Computed values

At the PBEsol level, Ti4C3Sb (P63/mmc) shows a formation energy of -0.86 eV per atom.